Calculated properties

formula & symmetry & case & functional & remark & E_f [eV/atom] \\
\hline
Al1 Zr2 & Cmcm, No. 63 & - & r2SCAN+SOC & doubtful: it includes the strain energy of another functional's geometry & -0.32 \\
Mg2 S1 Se3 Zn2 & Cm, No. 8 & - & DFT (r2SCAN) & - & -1.19 \\
Bi1 In1 Se1 Te1 & P3m1, No. 156 & 3 + 3 superlattice & PET-OMAD-S+D3(BJ) (machine-learned potential) & - & -0.29 \\
Fe6Sc2N & P4/mmm & - & DFT (r2SCAN) & doubtful: it includes the strain energy of another functional's geometry & -0.02 \\
Ba1 Cu3 Si1 & P4/nmm, No. 129 & - & hybrid DFT (HSE06) & - & -0.16 \\
Ba1 Cu2 In2 Mg4 Sr1 & P4mm, No. 99 & 2 + 2 superlattice & MACE-MPA-0 (machine-learned potential) & - & -0.17 \\
CdPbZr6 & P4/mmm & 1 + 1 superlattice & hybrid DFT (HSE06) & doubtful: it includes the strain energy of another functional's geometry & -0.13 \\
Cu1 Hf1 Pd1 Ru1 & P4/mmm, No. 123 & 2 + 2 superlattice & PET-OMAD-S (machine-learned potential) & - & -0.47 \\
Ga1 K1 O1 S1 & Pmm2, No. 25 & - & PBEsol+D3(BJ) & - & -1.32 \\
Ag3 Mg3 Pt2 & R3̄m, No. 166 & 1 + 1 superlattice & DFT (PBEsol) & - & -0.34 \\
Cu1 Mn1 Na1 Se1 Te1 & P3m1, No. 156 & 1 + 1 superlattice & SevenNet-0 (machine-learned potential) & - & -0.48 \\
Ga2 Nb2 Ta1 W1 & P4mm, No. 99 & 1 + 1 superlattice & DFT (r2SCAN) & - & -0.14 \\